Calculated properties

W monomer at an A step (square microfacet) on Mg(0001); PBEsol (remark: the same calculation in r2SCAN+rVV10 missed its lab check on barriers; the adatom is metastable, as it's lower once it enters or rearranges the surface); hopping barrier along the step's foot: 0.461 eV
Ta monomer at an A step (square microfacet) on Ti(0001); r2SCAN+rVV10 (remark: this method missed its lab check on barriers; the adatom is metastable, as it's lower once it enters or rearranges the surface; it may sink or react before it hops); hopping barrier along the step's foot: 0.600 eV; barrier for descending the step by a hop, from its upper edge: 0.484 eV; barrier for descending the step by exchange, from its upper edge: 0.328 eV